Simulation summary

According to DFT (r2SCAN), LiGa2 (Imma) has a ΔH<sub>f</sub> of -0.27 eV atom⁻¹.
At the DFT (r2SCAN) level, Sr2LuS3 (P-3m1) shows an elastic shear modulus of 45 GPa and a Young's modulus of 111 GPa.
In the lab, Al2S3 (P61) shows a formation enthalpy of -172.9 kcal/mol (298 K, combustion microbomb calorimetry). At the r2SCAN+rVV10 level, Al2S3 (Cc) shows a ΔH<sub>f</sub> of -1.24 eV atom⁻¹.
According to DFT (r2SCAN), full-Heusler Fe<sub>2</sub>TaGa has a magnetic moment per atom of 0.00 μ_B/atom.
According to G0W0@r2SCAN, F3 O3 Re1 Tl2 (P3m1) (start: r²SCAN) has a smallest direct quasiparticle gap from G0W0 on top of r2SCAN of 5.37 eV and a difference between the direct and fundamental band gaps (G0W0 from r2SCAN) of 0.25 eV.
At the GW (G0W0@HSE06) level, Ga2 N2 O1 Zn1 (P3m1) (start: HSE06) shows a calculated energy gap of 2.86 eV.
According to perturbation theory (r2SCAN), In1 O1 (I4/mmm) (temperature: 900, bands: hse06, carriers: electrons, doping: 19) has a high-frequency dielectric constant ε<sub>∞</sub> used in the AMSET calculation of 5.3.
According to r2SCAN+rVV10, B4O3N2 (C2/c) has a ΔH<sub>f</sub> of -2.02 eV atom⁻¹.